First-principles data

compound  space group  system  method  remark  r2SCAN energy of H2 fragments coadsorbed on neighboring sites [eV]
Cu2Mg3(310) surface  P4132  -  r²SCAN  on (310), next to Cu and Mg  -0.73
Tb3Pd3Ga8  Imm2  (100) surface  r²SCAN  on (100), nearest to Ga  -0.70
Rh4Sc3MgTe4(110) surface  P-43m  -  r²SCAN  on the MgScRh2Te2 side of (110), next to Mg and Rh  -0.91
HoGa2  P6/mmm  (10-11) surface  r²SCAN  on (10−11), next to Ga and Ho  -0.45
HgCd7Te8  F-43m  (110) surface  r²SCAN  on the CdTe side of (110), next to Cd, Hg and Te  1.08
Ca2ZrO4  Pbca  (001) surface  r²SCAN  on (001), next to Ca and O  -0.19
TaNb4S4  R3m  (10-11) surface  r²SCAN  on the first side of (10−11), next to Nb and Ta  -1.33
Cu8Pt(301) surface  I4/mmm  -  r²SCAN  on (301), next to Cu and Pt  -0.89